We ran r²SCAN+rVV10//rev-vdW-DF2 on the reaction Al(EtCp)Cl2* → Al(EtCp)Cl* + Cl* on Al-terminated Ni2Al3(10-11) (remark: the same calculation in rev-vdW-DF2 missed its lab check) and found that its activation barrier relative to the adsorbed reactant is 0.25 eV and its transition-state level on the energy profile, with the gas-phase reactant as zero is -2.23 eV.

We ran r²SCAN+rVV10//rev-vdW-DF2 on the reaction IrCl3* → IrCl2* + Cl* on Ir(111) precovered with 7.8 Si per nm² (1.03 nm² cell) (remark: the same calculation in rev-vdW-DF2 missed its lab check on clean surfaces' barriers; the surface itself rearranges; a pose with a barely broken bond is lower; an adsorbed state may be short-lived; it may split as it lands) and found that its activation barrier relative to the adsorbed reactant is 0.12 eV.

When the reaction TiCpCl* → TiCl* + (Cp)* on Si/Ti-terminated C54-TiSi2(131) (axes a < b < c) is calculated with r²SCAN+rVV10//rev-vdW-DF2 (remark: the same calculation in rev-vdW-DF2 missed its lab check; the saddle has no imaginary mode on a rigid slab; the surface itself rearranges; DFT didn't follow the whole path), the activation barrier relative to the adsorbed reactant is 1.42 eV.

When acac loss from adsorbed SiHOC(CH3)(CHC(CH3)(O)), giving acac* + SiH*, on Co/Si-terminated CoSi2(110) (acac: acetylacetonate) is calculated with rev-vdW-DF2 (remark: this method missed its lab check; the surface itself rearranges; only an estimate, as no saddle converged), the activation barrier relative to the adsorbed reactant is 0.39 eV.

When the reaction Rh(EtCp)(cod)* → Rh(cod)* + (EtCp)* on Rh(111) precovered with 1.3 (EtCp) per nm² (1.57 nm² cell, cod: 1,5-cyclooctadiene) is calculated with r²SCAN+rVV10//rev-vdW-DF2 (remark: the same calculation in rev-vdW-DF2 missed its lab check on clean surfaces' barriers; the energy of spin polarization is rev-vdW-DF2's; the path may rise further; only an estimate, as no saddle converged; the slab's lower magnetic state isn't used), the activation barrier relative to the adsorbed reactant is 0.90 eV.

We ran r²SCAN+rVV10//rev-vdW-DF2 on *CH3CH(CH3)NC(CH3)NC(CH3)CH3 → *CH3CH(CH2)NC(CH3)NC(CH3)CH3 + *H on NiAl(100) (Al-terminated) (remark: the same calculation in rev-vdW-DF2 missed its lab check) and found that its activation barrier relative to the adsorbed reactant is 1.10 eV and its transition-state level on the energy profile, with the gas-phase reactant as zero is -2.68 eV.

When the surface reaction N2H4(ads) → 2 NH2(ads) on Mo(110) with CO preadsorbed at a coverage of 12.5 nm⁻² (1.12 nm² cell) is calculated with optB88-vdW//rev-vdW-DF2 (remark: the same calculation in rev-vdW-DF2 missed its lab check on clean surfaces' barriers), the activation barrier relative to the adsorbed reactant is 1.17 eV, the ETS − E(separately adsorbed products) is 2.45 eV and the ETS(covered) − ETS(clean), both relative to the gas phase is 1.19 eV.

When the surface step CHNH* → CH* + NH* on aluminum/copper-terminated θ-CuAl2(101) is calculated with optB88-vdW//rev-vdW-DF2 (remark: the same calculation in rev-vdW-DF2 missed its lab check), the activation barrier relative to the adsorbed reactant is 1.25 eV.

When dissociation of adsorbed ZrHCl3 into ZrCl3* and H* on Al-terminated ZrAl3(110) (D0₂₃ structure) is calculated with RPBE//rev-vdW-DF2, the activation barrier relative to the adsorbed reactant is 0.61 eV.

We ran rev-vdW-DF2 on the reaction SiH2Cl2* → SiH2Cl* + Cl* on Si-terminated TaSi2(10-12) precovered with 3.9 N(CH3)2 per nm² (1.53 nm² cell) (remark: this method missed its lab check on clean surfaces' barriers; an adsorbed state may be short-lived; it may split as it lands; the layer rearranges into a higher form than its reference, and a lower one may exist; further bonds break past the saddle) and found that its activation barrier relative to the adsorbed reactant is 0.77 eV.

When the decomposition of adsorbed CH3CH2CH2CH to adsorbed CH3CH2CH2C and adsorbed H on the silicon-terminated (10-11) face of hexagonal MoSi2 is calculated with r²SCAN+rVV10//rev-vdW-DF2 (remark: the same calculation in rev-vdW-DF2 missed its lab check), the activation barrier relative to the adsorbed reactant is 0.90 eV.

We ran optB88-vdW//rev-vdW-DF2 on the reaction Hf(N(CH3)2)(NH3)(Cp)* → Hf(N(CH3)2)(Cp)* + NH3* on Hf/N-terminated HfN(100) (remark: the same calculation in rev-vdW-DF2 missed its lab check) and found that its activation barrier relative to the adsorbed reactant is 0.20 eV.

When CO2* → CO* + O* on η2-CuAl(001) (Al/Cu-terminated, axis convention b < c < a) is calculated with RPBE//rev-vdW-DF2, the activation barrier relative to the adsorbed reactant is 0.67 eV and the transition-state level on the energy profile, with the gas-phase reactant as zero is -0.09 eV.

When Si2Cl6* → SiCl2SiCl3* + Cl*, Co/Si-terminated CoSi(100), 1.3 iPr-amd nm⁻² precoverage (1.56 nm² cell, iPr-amd: N,N'-diisopropylacetamidinate) is calculated with r²SCAN+rVV10//rev-vdW-DF2 (remark: the same calculation in rev-vdW-DF2 missed its lab check on clean surfaces' barriers; the slab's lower magnetic state isn't used), the activation barrier relative to the adsorbed reactant is 0.13 eV and the transition-state level on the energy profile, with the gas-phase reactant as zero is -1.39 eV.

We ran rev-vdW-DF2 on bond cleavage in HCOOH* yielding CHOH* and O* on the (10-15) facet of Ru after preadsorption of 1.8 C5H4Et per nm² (1.69 nm² cell) (remark: this method missed its lab check on clean surfaces' barriers; an adsorbed state may be short-lived) and found that its activation barrier relative to the adsorbed reactant is 0.84 eV.

We ran r²SCAN+rVV10//rev-vdW-DF2 on the elementary step *CH2C → *CHC + *H on the Ni/Si-terminated (010) facet of NiSi in the cell setting with b < a < c (remark: the same calculation in rev-vdW-DF2 missed its lab check) and found that its activation barrier relative to the adsorbed reactant is 1.47 eV.